Calculated properties

TaRuO₄ [#65] by mBEEF => net magnetic moment μ 0.17 μ_B/atom
zinc-blende BeSe [F-43m], +1.5% biaxial strain in the (001) plane by PET-OMat-S (machine-learned potential) => ΔE vs. the undeformed cell 3.140 meV/atom, mean biaxial stress (tension positive) 1.952 GPa
Ga₂AlP₂As [#44], biaxially strained by +3% in the (010) plane by r²SCAN => longest As–neighbour distance in the first coordination sphere 2.483 Å, out-of-plane strain ε⊥ for the (010) orientation -1.383 %
Sc₂Ir [#139] by AM05 => volume 19.5 Å^3/atom